Computed values

Crystal	Space group	System	Method	Remark	Result
indium gallium aluminum nitride (In$_{2}$Ga$_{2}$AlN$_{5}$)	C2	(100) surface plane, thickness t = 7.4 Å	hybrid DFT (HSE06)	-	E$_{vac}$ − E$_{VBM}$ 4.59 eV
CaPtGeSi2	I4mm	(100) surface, 6.4 Å film	hybrid DFT (HSE06)	doubtful	DOS near E$_{F}$ (about ±0.2 eV) 0.386 states/eV per atom
magnesium hafnium arsenide (MgHfAs$_{2}$)	R$\bar{3}$m	-	hybrid DFT (HSE06)	doubtful: it includes the strain energy of another functional's geometry	E$_{f}$ -0.92 eV/atom
LiLuC2O6	R-3	Ba substituting for Lu, 1 in 4	DFT (r2SCAN)	-	a-axis length 4.826 Å; lattice parameter c 16.35 Å; average distance from the dopant site to its 6 nearest neighbors 2.674 Å; change in cell volume per atom 5.887 %